{"compound": "tetragonal LiBH4", "space_group": "No. 82", "method": "r2SCAN+rVV10", "net spin moment [μ_B/atom]": 0.00}
{"compound": "tetragonal ordered Sr0.5Ca0.5PdH2", "space_group": "No. 99", "method": "DFT (r2SCAN)", "net spin moment [μ_B/atom]": 0.00}